Computed values

crystal; system; functional; remark; result
dissociation of adsorbed SiClI3 into adsorbed SiI3 and adsorbed Cl on the Si-terminated (021) surface of C49-TiSi2 (indexed with a < c < b); -; harmonic transition-state theory on RPBE//rev-vdW-DF2; "the path may rise further; only an estimate, as no saddle converged; further bonds break past the saddle; the reactant is unbound in this method, so this means little"; "log10 of the forward rate constant in s⁻¹ (200 °C) 7.7; log10 of the forward rate constant in s⁻¹ (300 °C) 8.5; log10 of the forward rate constant in s⁻¹ (400 °C) 9.1"
CH2NC* dissociation into CH2* and CN* on Cu(111); -; harmonic transition-state theory on RPBE//rev-vdW-DF2; -; "log10 of the forward rate constant in s⁻¹ (200 °C) -2.2; log10 of the forward rate constant in s⁻¹ (300 °C) 0.4; log10 of the forward rate constant in s⁻¹ (400 °C) 2.3; log10 of the backward rate constant in s⁻¹ (300 °C, per site at unit coverages) 3.2"
reaction Rh(CH2CHCH2)* → Rh* + CH2CHCH2* on Si-terminated MnP-type RhSi(011) (axes b < a < c); -; harmonic transition-state theory on RPBE//rev-vdW-DF2; no saddle was found on the path; "log10 of the forward rate constant in s⁻¹ (200 °C) 0.3; log10 of the forward rate constant in s⁻¹ (300 °C) 2.5; log10 of the forward rate constant in s⁻¹ (400 °C) 4.1; log10 of the backward rate constant in s⁻¹ (300 °C, per site at unit coverages) 9.4"
the reaction Ru(PhEt)(chd)* → Ru(cyclo[CH2CHCHCHCHCH])(PhEt)* + H* on Ru(0001) precovered with 7.5 O per nm²; 1.59 nm² cell, PhEt: ethylbenzene, chd: 1,3-cyclohexadiene; harmonic transition-state theory on RPBE//rev-vdW-DF2; "may be too fast, as any rise to the separated fragments isn't counted; the reactant is unbound in this method, so this means little"; "log10 of the forward rate constant in s⁻¹ (200 °C) 13.0; log10 of the forward rate constant in s⁻¹ (300 °C) 13.1; log10 of the forward rate constant in s⁻¹ (400 °C) 13.1"
reaction Rh(cod)(Cp)* → Rh(cyclo[CH2CH2CHCHCH2CHCHCH])(Cp)* + H* on Rh(111) precovered with 5.1 H per nm²; 1.57 nm² cell, cod: 1,5-cyclooctadiene; harmonic transition-state theory on RPBE//rev-vdW-DF2; "may be too fast, as any rise to the separated fragments isn't counted; the reactant is unbound in this method, so this means little"; "log10 of the forward rate constant in s⁻¹ (200 °C) 5.0; log10 of the forward rate constant in s⁻¹ (300 °C) 6.5; log10 of the forward rate constant in s⁻¹ (400 °C) 7.6"
the reaction MoBr2* → MoBr* + Br* on Mo(321); -; harmonic transition-state theory on optB88-vdW//rev-vdW-DF2; the same calculation in rev-vdW-DF2 missed its lab check on barriers; "log10 of the forward rate constant in s⁻¹ (200 °C) 11.4; log10 of the forward rate constant in s⁻¹ (300 °C) 11.6; log10 of the forward rate constant in s⁻¹ (400 °C) 11.7; log10 of the backward rate constant in s⁻¹ (300 °C, per site at unit coverages) 9.1"
reaction Hf(N(CH3)2)(NH)* → Hf(N(CH3)2)* + NH* on Hf/N-terminated HfN(100); -; harmonic transition-state theory on RPBE//rev-vdW-DF2; the program warned about an electronic state; "log10 of the forward rate constant in s⁻¹ (200 °C) -12.7; log10 of the forward rate constant in s⁻¹ (300 °C) -8.2; log10 of the forward rate constant in s⁻¹ (400 °C) -5.1; log10 of the backward rate constant in s⁻¹ (300 °C, per site at unit coverages) 9.7"
Sc(CH3CH(CH2)CH3)Br2* → ScBr2* + CH3CH(CH2)CH3* on the Al/Sc-terminated Al3Sc(111) surface; -; harmonic transition-state theory on r2SCAN+rVV10//rev-vdW-DF2; the same calculation in rev-vdW-DF2 missed its lab check on barriers; "log10 of the forward rate constant in s⁻¹ (200 °C) 8.2; log10 of the forward rate constant in s⁻¹ (300 °C) 8.9; log10 of the forward rate constant in s⁻¹ (400 °C) 9.4; log10 of the backward rate constant in s⁻¹ (300 °C, per site at unit coverages) 10.6"